{"compound": "tetragonal CaHfCd6", "space_group": "P4/mmm", "method": "PET-OMat-S (machine-learned potential)", "V/N [Å^3/atom]": 23.1}